Computed values

Crystal  Symmetry  Case  Method  Result  measured
BiSe2  C2/m, no. 12  -  r²SCAN+rVV10  K0 32 GPa  -
CuAl2-type Fe2B  -  -  r2SCAN  ρ_calc 7.41 g/cm³; signed distance to the hull of all other phases (positive above) -28 meV per atom; atomization energy per atom 5.42 eV atom⁻¹; density of states at the Fermi energy 0.51 per eV per atom  density 7.3 g/cm³ (298 K)
SrMnF6  R-3, no. 148  -  derived from r²SCAN and from the RPA on formation and cohesion (on r²SCAN's orbitals)  shift in formation energy E_f on going from DFT to RPA 0.22 eV atom⁻¹  -
Zr2Mn3Be14  R-3m, no. 166  without spin polarization  r2SCAN  volume 10.2 A^3/atom  -
V5O6  C2/m, no. 12  element: Li  derived from the filling of voids (a learned potential's choice of filling)  Li intercalation capacity 75 mAh/g  -
Sr2La4Al5OsO18  P-3, no. 147  -  HSE06  maximum local magnetic moment 1.37 Bohr magnetons; saturation magnetization 0.00 T; energy change from FM to the most stable non-FM ordering -27 meV per magnetic atom  -
Cu2CoSiTe4  I-42m, no. 121  -  r2SCAN  maximum local magnetic moment 2.21 Bohr magnetons; saturation magnetization 0.00 T; energy change from FM to the most stable non-FM ordering -51 meV per magnetic atom  -
SbF3  P4212, no. 90  without spin polarization  r2SCAN  ΔHf -2.42 eV atom⁻¹  SbF3 (Ama2): formation enthalpy -2.355 eV/atom (298 K)